a near-interfacial dangling bond on a C atom that replaces a top-layer Si and bonds to three other C atoms in SiO2-covered polar-face 4H-SiC (model 4) (0.9 Å into the 4H-SiC from interface 1, the Si face, (0001), of 4H-SiC against SiO2, total charge 0, reaction: C-H + H2O → C-OH + H2) was studied in r2SCAN+rVV10 (remark: one path at one site in one model; not checked against measurements), where its energy of the initial state relative to the neutral passivated site alone and H2O in the gas equals -0.22 eV and its energy of the transition state relative to the neutral passivated site alone and H2O in the gas equals 4.42 eV.
Within HSE06, a Si dangling bond (backed by two Si and one O) near the interface of HfO2/SiO2 on Si(001) (0.6 Å into the Si from interface 1, the upper (001) face of Si against SiO2, total charge 0, reaction: Si-H + H2O → Si-OH + H2) (remark: one path at one site in one model; the molecule starts bonded to another atom; not checked against measurements) is found to have an energy of the initial state relative to the neutral passivated site alone and H2O in the gas of -1.46 eV.
a Si dangling bond (backed by one Ge, one O and one Si) near the interface of HfO2/SiO2 on Si0.75Ge0.25(001) strained to Si (0.6 Å into the Si0.75Ge0.25 from interface 1, the upper (001) face of Si0.75Ge0.25 against SiO2, total charge 0, reaction: Si-H + H2O → Si-OH + H2) was studied in HSE06 (remark: one path at one site in one model; the molecule starts bonded to another atom; not checked against measurements), where its energy of the initial state relative to the neutral passivated site alone and H2O in the gas equals -1.46 eV.
A Si dangling bond (backed by two Si and one Ge, a centre of the Pb family) near the interface of SiO2 on biaxially strained Si0.75Ge0.25(001) (in-plane lattice constant of Si) (0.9 Å into the Si0.75Ge0.25 from interface 1, total charge 0, reaction: Si-H + H2O → Si-OH + H2) was studied in r2SCAN (remark: one path at one site in one model; an end point may not be fully relaxed; the reactants have a lower arrangement; not checked against measurements), where its energy of the initial state relative to the neutral passivated site alone and H2O in the gas equals -0.01 eV.
a Si dangling bond (backed by two O and one Si) near the interface of SiO2 on Si(001) (model 2) (0.9 Å into the amorphous SiO2 from interface 1, total charge 0, reaction: Si-H + H2O → Si-OH + H2) was studied in HSE06 (remark: one path at one site in one model; not checked against measurements), where its energy of the initial state relative to the neutral passivated site alone and H2O in the gas equals -0.11 eV and its energy of the transition state relative to the neutral passivated site alone and H2O in the gas equals 1.46 eV.